DFT results

We ran DFT-HSE06 on TiHf4AlC2 (space group P-6m2) and found that its bulk modulus is 145 GPa. We ran DFT-PBEsol on Be3ZnS3Se (space group R3m) and found that its bulk modulus is 85 GPa. When Ta₈CoSi₃ (space group P422) is calculated with SevenNet-l3i5 (machine-learned potential), the bulk modulus is 210 GPa. We ran DFT-HSE06 on LaYAuZn (space group F4̄3m) and found that its bulk modulus is 66 GPa. When Ag2Ga2SeSTe2 (space group C2) is calculated with DFT-PBEsol, the bulk modulus is 40 GPa. We ran PET-OMat-S (machine-learned potential) on Y₃AsS₂ (space group P3̄m1) and found that its bulk modulus is 85 GPa. When Mg₂SiTe₄ (space group I4̄2m) is calculated with GAM, the bulk modulus is 22 GPa. When Pb₄Sn₂S₃Se₃ (space group C2/m) is calculated with MACE-MPA-0 (machine-learned potential), the bulk modulus is 47 GPa. We ran HISS on YZnP (space group P6̄m2) and found that its bulk modulus is 96 GPa. When ZrRhAl₂ (space group P4/mmm) is calculated with PET-MAD-S 1.6 (machine-learned potential), the bulk modulus is 145 GPa. When MoV2C2 (space group R-3m) is calculated with PET-MAD-S 1.6 (machine-learned potential), the bulk modulus is 245 GPa. We ran PBEsol+D3 on SrAsH (space group R3m) and found that its bulk modulus is 40 GPa. We ran DFT-PBEsol on YNiHgGe₂ (space group I4̄m2) and found that its bulk modulus is 103 GPa. We ran rigid-ion Morse (force field) on SrZn₂O₃ (space group Immm) and found that its bulk modulus is 125 GPa. When SnReS₄ (space group Cm) is calculated with rVV10, the bulk modulus is 41 GPa. We ran DFT-PBEsol on W₂Ru₃Pt₃ (space group P6̄m2) and found that its bulk modulus is 334 GPa. We ran DFT-PBEsol on ScGeS (space group P4/nmm) and found that its bulk modulus is 94 GPa. We ran DFT-PBEsol on CuAl₃P₂S₂ (space group P4̄m2) and found that its bulk modulus is 89 GPa. When AlScGe₂O₇ (space group C2) is calculated with SevenNet-l3i5 (machine-learned potential), the bulk modulus is 147 GPa. We ran MACE-MPA-0 (machine-learned potential) on TiNb2Sb (space group P42/mmc) and found that its bulk modulus is 173 GPa. When TiSnSe4 (space group P2221) is calculated with DFT-PBEsol, the bulk modulus is 15 GPa. When Ba₂IBr₃ (space group P4̄m2) is calculated with PET-OMat-S+D3(BJ) (machine-learned potential), the bulk modulus is 24 GPa. We ran vdW-DF-cx on Rb₂CaCl₄ (space group I4/mmm) and found that its bulk modulus is 24 GPa. When Ba2PbS3 (space group P-3m1) is calculated with DFT-PBEsol, the bulk modulus is 50 GPa. We ran DFT-PBEsol on CsLi₂CeCl₆ (space group R3̄) and found that its bulk modulus is 15 GPa. When Hf₃ZrN₄ (space group Cmmm) is calculated with DFT-PBEsol, the bulk modulus is 280 GPa. We ran DFT-PBEsol on AgBS2 (space group C2/m) and found that its bulk modulus is 55 GPa. We ran PET-OMAD-S (machine-learned potential) on ZrTi₄C₅ (space group I4/m) and found that its bulk modulus is 222 GPa. When Pt₆GaSb (space group Fm3̄m) is calculated with PET-OMat-S (machine-learned potential), the bulk modulus is 195 GPa. When RbAgTe (space group P6̄m2) is calculated with DFT-PBEsol, the bulk modulus is 27 GPa. When LaAuTe (space group P4/nmm) is calculated with PET-OMat-S (machine-learned potential), the bulk modulus is 55 GPa. We ran PET-OMat-S (machine-learned potential) on Au₇Cu (space group Fm3̄m) and found that its bulk modulus is 131 GPa.